DFT results

[HSE06 hybrid DFT] Sc4FeAl3 (space group P4/mmm), (110) surface, 11.3 Å film: DOS within ~0.2 eV of E_F = 0.485 states/eV per atom
[HSE06 hybrid DFT] BaNiSn₂ (space group No. 166): DOS within ~0.2 eV of E_F = 0.345 states/eV per atom, mean carrier speed at the Fermi energy = 7.023 10⁵ m/s
[r2SCAN+rVV10] ZrTi5 (space group P-62m): DOS within ~0.2 eV of E_F = 1.012 states/eV per atom
[r2SCAN+SOC] RuAl₆Si₂ (space group No. 189), (101̄0) surface, 5.8 Å film: DOS within ~0.2 eV of E_F = 0.277 states/eV per atom
[r2SCAN+SOC] IrTe₅ (space group No. 12), (010) surface, 6.1 Å film: DOS within ~0.2 eV of E_F = 0.543 states/eV per atom
[r2SCAN meta-GGA] Mn₂FeB₂ (space group No. 127), (101) surface, 9.0 Å film: DOS within ~0.2 eV of E_F = 0.524 states/eV per atom, spin polarization near the Fermi level = 10.12 %, max. atomic spin moment m_s = 3.579 μB
[r2SCAN meta-GGA] polonium (space group No. 221), (311) surface, 5.0 Å film: DOS within ~0.2 eV of E_F = 0.651 states/eV per atom
[DFT (PBEsol)] Mg₈La (space group No. 139), (110) surface, 13.6 Å film: DOS within ~0.2 eV of E_F = 0.633 states/eV per atom
[DFT (PBEsol)] NbAu4 (space group I4/mmm): DOS within ~0.2 eV of E_F = 0.501 states/eV per atom
[TM] SrAu2AgAl2 (space group P-3m1), (10-10) surface, 11.5 Å film: DOS within ~0.2 eV of E_F = 0.518 states/eV per atom
[GAM] WP2 (space group Cmc21), (100) surface, 7.9 Å film: DOS within ~0.2 eV of E_F = 0.762 states/eV per atom
[r2SCAN meta-GGA] Ta3W2Mo3 (space group Immm), (100) surface, 4.8 Å film: DOS within ~0.2 eV of E_F = 1.095 states/eV per atom
[r2SCAN meta-GGA] YZrAs (space group No. 139): DOS within ~0.2 eV of E_F = 0.828 states/eV per atom
[r2SCAN meta-GGA] AlBiS₂ (space group No. 13), (010) surface, 10.5 Å film: DOS within ~0.2 eV of E_F = 0.099 states/eV per atom
[TM] Hf₆AlAs₂ (space group No. 189): DOS within ~0.2 eV of E_F = 0.288 states/eV per atom
[r2SCAN+rVV10] Hf₅MoFe₄ (space group No. 123): DOS within ~0.2 eV of E_F = 0.432 states/eV per atom
[DFT (PBEsol)] Pd₄Si (space group No. 125), (100) surface, 11.0 Å film: DOS within ~0.2 eV of E_F = 0.435 states/eV per atom
[HSE06 hybrid DFT] Ta₃W₂Mo₂ (space group No. 2), (010) surface, 11.9 Å film: DOS within ~0.2 eV of E_F = 0.564 states/eV per atom
[HSE03] CoGa2Al6 (space group P-62m), (10-10) surface, 5.9 Å film: DOS within ~0.2 eV of E_F = 0.365 states/eV per atom
[vdW-DF3-opt1] Y3Ge2Si2 (space group C2/m), (001) surface, 20.0 Å film: DOS within ~0.2 eV of E_F = 0.478 states/eV per atom
[v2-sregTM] Hf₂GaN (space group No. 194): DOS within ~0.2 eV of E_F = 0.300 states/eV per atom
[r2SCAN meta-GGA] La₃Fe₂B₂N₃ (space group No. 139), (100) surface, 5.5 Å film: DOS within ~0.2 eV of E_F = 0.363 states/eV per atom, spin polarization near the Fermi level = 4.85 %, max. atomic spin moment m_s = 2.775 μB
[DFT-LDA] Hf₄NO (space group No. 14), (001) surface, 14.0 Å film: DOS within ~0.2 eV of E_F = 0.823 states/eV per atom
[DFT (PBEsol)] TiRu₂Al (space group No. 123), (110) surface, 4.3 Å film: DOS within ~0.2 eV of E_F = 1.287 states/eV per atom